* Cd$_4$HgSTe$_4$ (R3m, no. 160): r2SCAN lattice constant a 4.547 Å, unit-cell edge length c 55.64 Å
* Ag4Cu3 (I4/mmm): SCAN+rVV10 calculated energy gap 0.00 eV
* Pd$_3$CoPtNi$_7$ (Pmm2, no. 25): PBEsol lattice constant a 3.659 Å, cell length b 3.668 Å, unit-cell edge length c 10.71 Å, calculated density 11.37 g/cm³, avg. NN distance r$_{NN}$ 2.538 Å, mean separation ⟨d⟩ between cobalt and its 12 closest neighbors 2.574 Å
* Ru$_2$CoCuAl$_4$, slab cut parallel to the (110) plane, film thickness ~8 Å: HSE06 calculated energy gap 0.00 eV